Calculated properties

## PbSi5Ge4C2 (#8)
rSCAN results
remark: doubtful: it includes the strain energy of another functional's geometry
energy of mixing ΔE_mix (reference states: PbSi5Ge6 and PbSi5C6, both in space group Cm): 248.2 meV atom⁻¹